First-principles data

CHNH* → HCN* + H* on the Si-terminated tetragonal MoSi2(112) surface was studied in r²SCAN+rVV10//rev-vdW-DF2 (remark: not checked against measurements; the surface itself rearranges), where its ΔE_rxn (species adsorbed separately) equals -0.51 eV.
the reaction Al(N(CH3)2)(CH3O)* → Al(CH3O)* + N(CH3)2* on Al-terminated Al3Ta(110) was studied in RPBE//rev-vdW-DF2 (remark: this method puts whole depositions too far uphill), where its ΔE_rxn (species adsorbed separately) equals 0.51 eV.
Within optB88-vdW//rev-vdW-DF2, the surface reaction AlI(ads) → Al(ads) + I(ads) on Cu(111) (remark: this method puts whole depositions too far uphill) is found to have a ΔE_rxn (species adsorbed separately) of 0.26 eV.
the reaction NCCN* → 2 CN* on Ru(10-15) was studied in optB88-vdW//rev-vdW-DF2 (remark: not checked against measurements), where its ΔE_rxn (species adsorbed separately) equals -1.90 eV.
Within r²SCAN+rVV10, the reaction Na-O + H2O → Na-OH + H-O of one molecule with one Na-O bond in a-Na2Si2O5 (site-averaged over 3 representative bonds) (remark: this method missed its lab check on reaction energies; a learned potential made the glass; the search is unsure in glasses with a metal; many such bonds gave no path; at some sites the attacked bond doesn't fully break) is found to have an energy change on reaction, starting from the free gas and the gas-free glass (negative when favoured) of 0.26 eV.
Within ωB97M-V//r²SCAN+rVV10 with a CCSD(T) cluster correction, the reaction AsHC(CH3)3* → AsH2* + CH2C(CH3)2(g) (β-hydride elimination; the group's β H atom goes to the As atom that bore the alkyl) at the two atoms of one dimer (Ge-AsHC(CH3)3 and Ge-H) on Ge-monolayer-covered Si(001)-(2×1), H-terminated except at the reaction site (2.36 nm² supercell) (remark: not checked against measurements) is found to have an E_rxn to fully separated products of 1.19 eV, a ΔE_rxn (adsorbed products, before desorption) of 0.96 eV and an energy required to desorb the gaseous product of 0.23 eV.
Within r²SCAN+rVV10//rev-vdW-DF2, the reaction PF3* → PF2* + F* on Ir(111) (remark: not checked against measurements) is found to have a ΔE_rxn (species adsorbed separately) of 0.59 eV.
the reaction CNH2* → NH2* + C* on N-terminated ε-TaN(10-11) was studied in rev-vdW-DF2 (remark: not checked against measurements), where its ΔE_rxn (species adsorbed separately) equals -0.63 eV.
MoO2(NH)Cl(ad) → MoO2(NH)(ad) + Cl(ad) on β-Mo2N(001) (Mo/N-terminated) was studied in r²SCAN+rVV10//rev-vdW-DF2 (remark: this method puts whole depositions too far uphill; the program warned about an electronic state), where its ΔE_rxn (species adsorbed separately) equals 0.19 eV.
the reaction chd* → cyclo[CH2CHCHCHCHCH]* + H* on Ru/Si-terminated CsCl-type RuSi(110) (chd: 1,3-cyclohexadiene) was studied in rev-vdW-DF2 (remark: not checked against measurements), where its ΔE_rxn (species adsorbed separately) equals 0.16 eV.
the elementary step SiFI* + * → SiF* + I* on NbSi2(10-12) with Si termination was studied in r²SCAN+rVV10//rev-vdW-DF2 (remark: not checked against measurements), where its ΔE_rxn (species adsorbed separately) equals -1.04 eV.
Within optB88-vdW//rev-vdW-DF2, the surface reaction Al(Me-amd)(C2H5)(ads) → Al(Me-amd)(ads) + C2H5(ads) on RhAl(110) (Al/Rh termination) (Me-amd: N,N'-dimethylacetamidinate) (remark: this method puts whole depositions too far uphill) is found to have a ΔE_rxn (species adsorbed separately) of 0.24 eV.
Within RPBE//r²SCAN+rVV10, the reaction H* + H* → H2(g) (recombinative desorption) at the two atoms of one dimer (Ge-H and Ge-H) on Ge(001)-(2×1):H at an in-plane strain of −1.5% (2.48 nm² supercell) (remark: not checked against measurements) is found to have an E_rxn to fully separated products of 0.84 eV, a ΔE_rxn (adsorbed products, before desorption) of 0.86 eV and an energy required to desorb the gaseous product of -0.02 eV.
The reaction GeH2(g) → GeH2* (addition to dangling bonds; the Ge atom bridges the two sites) at the two atoms of one dimer (bare Si and bare Si) on otherwise H-saturated Si(001)(2×1) (2.36 nm² supercell) was studied in r²SCAN+rVV10 (remark: not checked against measurements), where its energy of the product relative to the separated reactants equals -3.23 eV.
Within RPBE//rev-vdW-DF2, SiFCH3(a) → CH3(a) + SiF(a) on the Si-terminated (111) surface of TiSi2 with the C54 structure (remark: not checked against measurements) is found to have a ΔE_rxn (species adsorbed separately) of 0.62 eV.
the decomposition of surface-bound SiN(CH3)2 to surface-bound N(CH3)2 and silicon adatom on W(110) was studied in optB88-vdW//rev-vdW-DF2 (remark: not checked against measurements), where its ΔE_rxn (species adsorbed separately) equals -0.31 eV.
The reaction O-AlMe(OiPr)* → O-AlMe(OH)* + MeCH=CH2 (alkene elimination; following O-H* + AlMe2(OiPr) → O-AlMe(OiPr)* + CH4; the grafted Al is bonded to one O and one OH of the surface) on hydroxylated α-Al2O3(0001) with 15.3 bridging OH/nm² (1.37 nm² supercell) was studied in rev-vdW-DF2//r²SCAN+rVV10 (remark: not checked against measurements), where its E_rxn to fully separated products equals 0.80 eV, its ΔE_rxn (adsorbed products, before desorption) equals 0.43 eV and its energy required to desorb the gaseous product equals 0.37 eV.
Within rev-vdW-DF2, Al(N(CH3)2)I2* decomposition to Al(N(CH3)2)I* + I* over the Al/Sc-terminated (111) surface of Al3Sc (remark: this method puts whole depositions too far uphill) is found to have a ΔE_rxn (species adsorbed separately) of -0.12 eV.
the reaction cyclo[CCHCHCHCH]* + O* → cyclo[CCCHCHCH]* + OH* on Rh(211) was studied in r²SCAN+rVV10//rev-vdW-DF2 (remark: not checked against measurements; the slab's lower magnetic state isn't used), where its ΔE_rxn (species adsorbed separately) equals 0.14 eV.
Within r²SCAN+rVV10, the reaction pyrrole → NC4H4* + H* (by N-H scission, with the H going to the surface's N) on clean (100) surface of TiN (surface cell area 1.16 nm²) (remark: not checked against measurements) is found to have a ΔE, separated reactants → adsorbed products of -0.58 eV.
The reaction O-H* + Hf(NMe2)4 → O-Hf(NMe2)3* + HNMe2 (Hf(NMe2)4 = tetrakis(dimethylamido)hafnium) at a full inhibitor layer of hexamethyldisilazane (bound by SiMe3(NHSiMe3) + H* → SiC3H9* + SiC3H11N; 2.5 per nm²), less one molecule per cell, on amorphous HfO2 with 6.7×10¹⁴ OH/cm² (surface cell area 1.19 nm²) was studied in ωB97M-V//r²SCAN+rVV10 (remark: not checked against measurements; one patch of a glass that a learned potential made), where its ΔE, separated reactants → adsorbed products equals -1.91 eV.
Within optB88-vdW//rev-vdW-DF2, the elementary step CpH* → (Cp)* + H* over Mo(321) (remark: not checked against measurements) is found to have a ΔE_rxn (species adsorbed separately) of -1.09 eV.
the reaction Ni(acac)* + O* → Ni(CH3C(O)CHC(CH2)O)* + OH* on Ni(111) (acac: acetylacetonate) was studied in RPBE//rev-vdW-DF2 (remark: this method puts whole depositions too far uphill), where its ΔE_rxn (species adsorbed separately) equals 0.78 eV.
Within r²SCAN+rVV10//rev-vdW-DF2, the reaction CHC* → C2* + H* on Al-terminated γ-TiAl(110) (remark: not checked against measurements; the slab's lower magnetic state isn't used) is found to have a ΔE_rxn (species adsorbed separately) of 0.28 eV.
The etch step (*N)(*O)2Si(NH2) + HF(g) + H2O(g) → (*N)(*O)2SiF + H2O(g) + NH3(g) (HF replacing NH2, with H2O as the proton's relay) on amorphous Si2N2O with 1.7 NH2, 3.4 OH and 3.4 NH per nm² (at the Si that starts bonded to O at 1.63, O at 1.64, N at 1.71 and N at 1.72 Å, whose 1.71 Å bond breaks, 1.18 nm² cell) was studied in r²SCAN+rVV10 (remark: not checked against measurements; its edge-sharing tetrahedra may be unusually reactive; one patch of a glass that a learned potential made; one site of one small amorphous model; the surface is metastable, as it has a lower form), where its energy of reaction for infinitely separated reactants and products equals -0.91 eV, its relative energy of the adsorbed product state (separated reactants = 0) equals -2.17 eV and its energy cost of releasing both volatile products from the surface into the gas phase equals 1.25 eV.
The reaction BuSH → SBu* + H* (by S-H scission; BuSH = butanethiol) on hydroxylated (0001) surface of hexagonal La2O3 with 10.0 OH groups per nm² (surface cell area 1.20 nm²) was studied in HSE06-D3(BJ)//r²SCAN+rVV10 (remark: not checked against measurements; the slab has a lower form; the surface has many forms, and lower ones may exist), where its ΔE, separated reactants → adsorbed products equals -1.55 eV.
Within rev-vdW-DF2, the elementary step CCCC_ad → 2 C2_ad on Si-terminated NiSi2(111) (remark: not checked against measurements; the surface itself rearranges) is found to have a ΔE_rxn (species adsorbed separately) of 0.35 eV.
Within ωB97M-V//r²SCAN+rVV10, the reaction O-H* + Ru(tmm)(CO)3 → O-Ru(CO)3(tmm·H)* (Ru(tmm)(CO)3 = tricarbonyl(trimethylenemethane)ruthenium) at a full inhibitor layer of butanoic acid (bound by nPrCOOH + OH* → C4H7O2* + H2O; 3.4 per nm²) on amorphous SiO2 with 4.1×10¹⁴ OH/cm² (surface cell area 1.45 nm²) (remark: not checked against measurements; one patch of a glass that a learned potential made; the slab has a lower form) is found to have a ΔE, separated reactants → adsorbed products of 0.52 eV.
Within RPBE//rev-vdW-DF2, CH3N(CH2)CHCHN(CH2)CH2_ad → CH3N(CH)CHCHN(CH2)CH2_ad + H_ad on δ-Ni2Si (100) (Ni-terminated, axes b < a < c) (remark: not checked against measurements) is found to have a ΔE_rxn (species adsorbed separately) of 0.41 eV.
The reaction Si-OH + HCl → Si-Cl + H2O of one molecule with one Si-OH bond in amorphous SiO2 (OH/Si = 1/6, modeled as Si36O75H6) (scission of one typical 1.62 Å bond, first shell of attacked Si: 4 O, of departing O: 1 H + 1 Si, O-centered angle involving this bond 122°) was studied in PBE0-D3(BJ) on r²SCAN+rVV10 geometries (remark: the same calculation in r2SCAN+rVV10 missed its lab check on reaction energies; the glass is a bond-switching model), where its energy change on reaction (starting from the free gas and the empty glass, by-product lost to the gas phase, negative if energetically favoured) equals 0.28 eV.
Within r²SCAN+rVV10//rev-vdW-DF2, the reaction Ir(acac)2* + H* → Ir(acac)* + Hacac* on Al/Ir-terminated IrAl(110) (Hacac: acetylacetone (enol), acac: acetylacetonate) (remark: this method puts whole depositions too far uphill) is found to have a ΔE_rxn (species adsorbed separately) of 0.21 eV.
Within rev-vdW-DF2//r²SCAN+rVV10, the reaction Mo(NMe2)4 → Mo(NMe2)3* + NMe2* (with one of the surface's O pulled off it and onto the Mo; Mo(NMe2)4 = tetrakis(dimethylamido)molybdenum) on amorphous MoO3 slab with a surface OH density of 4.1 per nm², modeling the native oxide on molybdenum (surface cell area 1.46 nm²) (remark: not checked against measurements; one patch of a glass that a learned potential made) is found to have a ΔE, separated reactants → adsorbed products of -3.46 eV.